DFT results

## MoAl5 [P6322], W substituting for Al (site 3 of 3), 1 in 30
r2SCAN+SOC results
density of states within about 0.4 eV of the Fermi level: 0.277 states/eV per atom

## CCr₂Hf₄N₅ [P3̄m1]
r²SCAN results
density of states within about 0.4 eV of the Fermi level: 0.286 states/eV per atom
spin polarisation near the Fermi level: 8.62 %
largest spin moment on one atom: 2.620 μB

## Bi₂FeSc₃Zr₃ [P6̄2m]
GGA-PBEsol results
density of states within about 0.4 eV of the Fermi level: 1.161 states/eV per atom

## Al3N2As [P3m1], neutral Al interstitial, 48-atom cell
HSE results
density of states within about 0.4 eV of the Fermi level: 0.099 states/eV per atom

## AuPd₂Pt₉ [P4/mmm], Zn_Pt center (site 3 of 4), 1 out of 36
HSE results
density of states within about 0.4 eV of the Fermi level: 0.966 states/eV per atom

## rhombohedral perovskite CuLaO₃, Na_La center, 1 out of 8
GGA-PBEsol results
density of states within about 0.4 eV of the Fermi level: 0.283 states/eV per atom

## Sr4Ag [Fmmm]
vdW-DF3-opt1 results
density of states within about 0.4 eV of the Fermi level: 1.097 states/eV per atom

## BaGa₂Ge₂ [P3̄m1]
r²SCAN results
density of states within about 0.4 eV of the Fermi level: 0.204 states/eV per atom

## CaGa₂Pt₂ [P4/nmm], neutral Ga_Ca center, supercell of 30 atoms
HSE results
density of states within about 0.4 eV of the Fermi level: 0.307 states/eV per atom

## Pt₅S₅Se₄Te [P3m1]
TM results
density of states within about 0.4 eV of the Fermi level: 0.245 states/eV per atom

## Zr2Ti6Si7Ge [Cm], neutral Ti vacancy (site 4 of 5), 32-atom cell
HSE results
density of states within about 0.4 eV of the Fermi level: 0.329 states/eV per atom

## InZnZr₂ [P4/mmm]
LDA results
density of states within about 0.4 eV of the Fermi level: 0.830 states/eV per atom

## khatyrkite (Al₂Cu), Ta_Cu center, 6.25% Ta-doped
LDA results
density of states within about 0.4 eV of the Fermi level: 0.361 states/eV per atom

## CoCr₁₆Ni [C2/m]
GGA-PBEsol results
density of states within about 0.4 eV of the Fermi level: 1.126 states/eV per atom
spin polarisation near the Fermi level: 2.12 %
largest spin moment on one atom: 1.170 μB
energy of mixing from Cr8Co and Cr8Ni in the I4/mmm structure: 1.454 meV/atom

## AlAuSc [P6̄2c], Pd_Au center (next to 6 Al and 3 Sc), 1 out of 12
vdW-DF3-opt2 results
remark: doubtful: the cells may differ in a second way, such as a distortion that only some of them made, so their differences needn't come from the stated change
density of states within about 0.4 eV of the Fermi level: 0.378 states/eV per atom

## Al₂YZn₂ [I4/mmm], In_Al center, 10% In-doped
r2SCAN+SOC results
density of states within about 0.4 eV of the Fermi level: 0.256 states/eV per atom

## As₂Ni₂U [Cmme], Zn_Ni center (5-fold site), 1 out of 12
r²SCAN results
density of states within about 0.4 eV of the Fermi level: 0.773 states/eV per atom
spin polarisation near the Fermi level: 48.37 %
net spin moment of the cell: 15.91 μB
largest spin moment on one atom: 2.518 μB

## LuScNi2Ga4 [Amm2]
HSE results
density of states within about 0.4 eV of the Fermi level: 0.313 states/eV per atom
shear modulus (Hill average): 66.48 GPa
Young's modulus (Hill average): 166.4 GPa
highest zone-centre vibration of the computed cell: 243.6 cm⁻¹
energy of mixing from ScNiGa2 and LuNiGa2 in the Cmcm structure: 3.901 meV/atom
Poisson's ratio (Hill average): 0.252

## Fe₄Ge₂Yb [P4₂/mnm]
PBEsol+SOC results
remark: 4f moments left out
density of states within about 0.4 eV of the Fermi level: 0.963 states/eV per atom
largest spin moment on one atom: 1.175 μB
largest orbital moment on one atom, in size: 0.044 μB

## cubic O₃Re
PBEsol+U results
density of states within about 0.4 eV of the Fermi level: 0.233 states/eV per atom

## CrIrTi₂ [P4/mmm]
HSE results
density of states within about 0.4 eV of the Fermi level: 0.666 states/eV per atom

## AlSiTa₄ [I422], W_Ta center, 1 out of 16
GGA-PBEsol results
density of states within about 0.4 eV of the Fermi level: 0.627 states/eV per atom

## C₄SiTiW₂ [P3m1], B_C center (next to 4 W), 1 out of 16
r²SCAN results
remark: doubtful: the average over energy may be far from the value at the Fermi level itself, and can even change the other way
density of states within about 0.4 eV of the Fermi level: 0.378 states/eV per atom

## Hf₄Se₆Te₄Zr [P3m1]
LDA results
density of states within about 0.4 eV of the Fermi level: 0.251 states/eV per atom